interstitial hydrogen in amorphous indium–gallium–tin–zinc oxide, In:Ga:Sn:Zn = 2:1:1:2 / r²SCAN (remark: a learned potential made the glass; not checked against measurements; the RPA puts such levels lower in energy) / σ[ε(+1/-1)] across samples (lowest-energy site for each q, only the hydride for q = -1): 0.19 eV
interstitial H in amorphous In2O3 (in cells of 150 atoms) / HSE06 (relaxed in HSE06) (remark: a learned potential made the glass; not checked against measurements; the RPA puts such levels lower in energy; some of its traps are shallow in r2SCAN, and may ionise in a larger cell) / standard deviation over samples of the +1/-1 transition level, between each charge's most stable site: 0.30 eV
interstitial H in non-crystalline In-Si oxide of metal ratio In:Si = 14:1 / HISS (remark: a learned potential made the glass; not checked against measurements; some of its traps are shallow in r2SCAN, and may ionise in a larger cell) / standard deviation over samples of the +1/-1 transition level, between each charge's most stable site: 0.16 eV
a-In-Sn-Zn-O (In:Sn:Zn = 1:1:1) containing an H_i defect / HISS (remark: a learned potential made the glass; not checked against measurements) / σ[ε(+1/-1)] across samples (lowest-energy site for each q, only the hydride for q = -1): 0.13 eV
a-In-Sn-Zn-O (In:Sn:Zn = 4:1:1) containing an H_i defect / DD-PBE0 (remark: a learned potential made the glass; not checked against measurements; some of its traps are shallow in r2SCAN, and may ionise in a larger cell) / standard deviation over samples of the +1/-1 transition level, between each charge's most stable site: 0.10 eV
a-In-Hf-Zn-O (In:Hf:Zn = 3:1:2) containing an H_i defect / HSE06 (relaxed in HSE06) (remark: a learned potential made the glass; not checked against measurements; the RPA puts such levels lower in energy; some of its traps are shallow in r2SCAN, and may ionise in a larger cell) / standard deviation over samples of the +1/-1 transition level, between each charge's most stable site: 0.19 eV
a-In-Al-Zn-O (In:Al:Zn = 3:1:2) containing an H_i defect / DD-PBE0 (remark: a learned potential made the glass; not checked against measurements) / σ[ε(+1/-1)] across samples (lowest-energy site for each q, only the hydride for q = -1): 0.07 eV